Simulation summary

1. B2 RuSc (Pm-3m), -1% biaxial strain in the (001) plane: DFT-PBEsol lowest Γ-point phonon frequency excluding acoustic modes (imaginary reported as negative) 221.7 cm-1